Calculated properties

| Crystal | Symmetry | System | Functional | Remark | Result | expt. |
|---|---|---|---|---|---|---|
| Mg3Y2Sc | P4/mmm | (110) facet, 10.4 Å film | PET-OMAD-S (machine-learned potential) | - | specific surface energy 0.94 J m⁻² | - |
| LuNiAl2 | Cmcm | (001) surface, 16.9 Å film | BLYP | doubtful: it includes the strain energy of another functional's geometry | specific surface energy 1.38 J m⁻² | - |
| Pd8Au2Te | C2/m | (100) facet, 20.6 Å film | PBEsol | - | electronic density of states near the Fermi level (within about 0.2 eV) 0.849 states/eV per atom | - |
| Li8IrO6 | R-3 | Pb-on-Li substitution (Pb(Li)) (4-fold site), 12.5% Pb | r²SCAN | - | electronic density of states near the Fermi level (within about 0.4 eV) 0.001 states/eV per atom; total spin moment per cell 0.000 Bohr magnetons; maximum spin magnetic moment on a single atom 0.000 Bohr magnetons | - |
| AuAsTe | Pca21 | neutral Au antisite on the As site (Au(As)), 24-atom cell | r2SCAN+D3(BJ) | - | average outward relaxation of the first-neighbor shell around the defect 0.040 Å; maximum atomic displacement in the host lattice 0.311 Å | - |
| Y2Pt6Al | C2/m | (001) facet, 6.0 Å film | PBEsol | - | work function Φ 4.72 eV | - |
| ordered Sb2Se0.5Te2.5 | P2/m | - | r2SCAN+D3(BJ) | - | mean interatomic distance between antimony and its 6 nearest neighbouring atoms 3.037 Å | - |
| Ti4Ir2Co | R-3m | - | PBEsol | - | net magnetization 0.05 μB/atom | - |
| ordered Ta0.8Nb0.2Mo | P4/mmm | (110) facet, 4.5 Å film | PBEsol | - | work function Φ 4.59 eV | - |
| Y4Cu4O4SeS3 | I4mm | - | r2SCAN+rVV10 | doubtful: it includes the strain energy of another functional's geometry | formation enthalpy -2.29 eV/atom | - |
| Ba2NiF6 | P-3m1 | - | mBJ | - | maximum spin magnetic moment on a single atom 1.844 Bohr magnetons | Ba2NiF6 (tetragonal, I4/mmm): ordered moment = 1.9 μB (for Ni, 4.2 K) |
| La8Bi2AsP3Te2 | C2/m | - | PBEsol | - | bulk modulus B_0 67 GPa | - |
| YFeIrSi2 | I-4m2 | - | r²SCAN | - | electronic density of states near the Fermi level (within about 0.4 eV) 0.473 states/eV per atom | - |
| Ti4CO3 | Pm-3m | - | PBEsol+DMFT | - | maximum PM-phase persistent d-shell moment 0.358 Bohr magnetons; largest unscreened (instantaneous) d-shell local moment 1.604 Bohr magnetons; quasiparticle mass enhancement factor m*/m_b 1.368 | - |
| RhNi3 | I4/mmm | - | optB86b-vdW | doubtful: it includes the strain energy of another functional's geometry | formation enthalpy 0.03 eV/atom | - |
| ordered InTe0.5Se0.5 | P-3m1 | atomically thin sheet, 1 layer | GW (G₀W₀@HSE06) | - | theoretical min. direct gap 2.635 eV | - |